Computed values

Q: What does transition-state theory on rev-vdW-DF2//r2SCAN+rVV10 (no better than guessing on published processes) give for the initial uptake of tricarbonyl(2,3-dimethylbutadiene)ruthenium after the inhibitor acetic acid (100 Pa; a full layer wherever it stays) on bare Ru(0001) vs. methylated a-SiO2 as a SiOCH model (2.8 nm⁻² Si-CH3, 1.4 nm⁻² OH) (precursor at 10 Pa) (remark: this method missed its lab check on sticking probabilities; first steps on ideal surfaces, not a film's selectivity; one patch of a glass that a learned potential made; the slab may have a lower form; this approach missed its lab check on selectivity; uptake on Ru(0001) is rough; uptake on SiOCH may be too high)?
A: The log10(R_Ru(0001)/R_SiOCH) for uptake at 150 °C is -11.8, the log10(R_Ru(0001)/R_SiOCH) for uptake at 250 °C is -9.8 and the log10(R_Ru(0001)/R_SiOCH) for uptake at 350 °C is -8.4.